First-principles data

| Formula | Case | Theory | Remark | Result |
|---|---|---|---|---|
| α-cristobalite SiO₂(101) with 4.9 Q³ silanols/nm² | surface O atom (bonded to H and Si, and to Ga of the adsorbate; donating an H bond to O; 0.1 Å below the adsorbate-free surface's top heavy atom) beside the adsorbed product of the step O-GaEt2* + H2O → O-GaEt(OH)* + C2H6 (earlier: GaEt3 binds at O-H and loses Et as C2H6), adsorbate coverage of 0.61 per nm² | r²SCAN ΔSCF on r²SCAN+rVV10 geometries | its lab check passed, but had no case like this; the product may have lower forms | O 1s BE (vs. E_vac of the adsorbate-free surface, one-point calibration to experiment) 539.49 eV; O 1s core-level shift with respect to the substrate line 1.51 eV; ΔBE_initial(O 1s) vs. substrate peak 1.37 eV; final-state contribution to the O 1s core-level shift relative to the substrate peak 0.14 eV |
| hydroxylated (1̄11) face of monoclinic-phase ZrO₂ bearing 4.5 bridging OH groups per square nanometer | surface O atom (bonded to 2 Zr; accepting an H bond from N; 0.4 Å below the adsorbate-free surface's top heavy atom) beside reacted HfCp(NMe2)3 (turned into C11H24HfN3 (with H from the slab, on O)), adsorbate coverage of 0.75 per nm² | HSE06 ΔSCF on r²SCAN+rVV10 geometries | its lab check passed, but had no case like this; other products may be lower | O 1s BE (vs. E_vac of the adsorbate-free surface, one-point calibration to experiment) 533.58 eV; O 1s core-level shift with respect to the substrate line -1.05 eV |
| OH-terminated amorphous InGaZnO₄ (6.9 OH nm⁻²) | surface O atom (bonded to Zn and Ga, and to Si of the adsorbate; 0.4 Å below the adsorbate-free surface's top heavy atom) beside reacted SiHCl3 (split into Cl2HSi (on O) and Cl (on Ga)), adsorbate coverage of 0.86 per nm² | HSE06 ΔSCF on r²SCAN+rVV10 geometries | its lab check passed, but had no case like this; one small patch, and a learned potential made the glass; the surface is metastable, as it has a lower form; other products may be lower | O 1s BE (vs. E_vac of the adsorbate-free surface, one-point calibration to experiment) 536.66 eV; O 1s core-level shift with respect to the substrate line 2.12 eV |
| Ir(111)-(2×2) with 0.25 ML of O in fcc sites | O atom (bonded to 3 Ir of the surface) of reacted O3 (split into O2 (on Ir) and O (on Ir)), adsorbate coverage of 0.98 per nm² | r²SCAN ΔSCF on r²SCAN+rVV10 geometries | other products may be lower | O 1s XPS peak position on a Fermi-referenced binding-energy scale calibrated with one measured line 530.07 eV |
| hydroxylated monoclinic HfO2(-111), with 2.3 terminal OH and 2.3 bridging OH per nm² | surface O atom (bonded to Hf, and to Hf of the adsorbate; level with the adsorbate-free surface's top heavy atom) beside the adsorbed product of the step O-H* + O-HfI3* → (O)2HfI2* + HI (earlier: HfI4 binds at O-H and loses I as HI), coverage 0.76 per nm² | r²SCAN ΔSCF on r²SCAN+rVV10 geometries | its lab check passed, but had no case like this; the product may have lower forms | O 1s BE (vs. E_vac of the adsorbate-free surface, one-point calibration to experiment) 534.58 eV; O 1s core-level shift with respect to the substrate line -0.62 eV; ΔBE_initial(O 1s) vs. substrate peak -0.60 eV; final-state contribution to the O 1s core-level shift relative to the substrate peak -0.02 eV |
| bare amorphous Al₂O₃ substrate | - | PBEsol ΔSCF on r²SCAN+rVV10 geometries | one small patch, and a learned potential made the glass | interior O 1s BE (depth ≈ 4 Å, vs. E_vac, one-point calibration to experiment) 536.89 eV |
| bare Mo(110) | O atom (in CO; bonded to C, and to 2 Mo of the surface; one of 2 alike) of the adsorbed product of the step Co(C5H5)(CO)* → Co(C5H5)* + CO* (earlier: CoCp(CO)2 dissociates at its bond to CO), coverage 0.89 per nm² | PBEsol ΔSCF on r²SCAN+rVV10 geometries | its lab check passed, but had no case like this; the product may have lower forms | O 1s XPS peak position on a Fermi-referenced binding-energy scale calibrated with one measured line 531.79 eV |
| bare Ru(0001) | O atom (in CH3O2S; bonded to S, and to Ru of the surface; one of 2 alike) of reacted MeSO3H (split into CH3O2S (on Ru) and OH (on Ru)), coverage 0.99 per nm² | r²SCAN ΔSCF on r²SCAN+rVV10 geometries | its lab check passed, but had no case like this; other products may be lower | O 1s XPS peak position on a Fermi-referenced binding-energy scale calibrated with one measured line 530.92 eV |
| bare AlN(10-10) | O atom (bonded to H and C, and to Al of the surface) of intact adsorbed iPrOH, coverage 1.08 per nm² | HSE06 ΔSCF on r²SCAN+rVV10 geometries | its lab check passed, but had no case like this; at best metastable, as a reacted form is lower | O 1s BE (vs. E_vac of the adsorbate-free surface, one-point calibration to experiment) 539.47 eV |